ordered Hg0.125Cd0.875Te (F-43m) was studied in DFT (r2SCAN), where its band edge's slope at 300 K (conduction edge at a fixed lattice) equals -0.05 meV/K, its band edge's zero point shift (conduction edge at a fixed lattice) equals -13 meV and its band edge's shift at 300 K (conduction edge at a fixed lattice) equals -25 meV.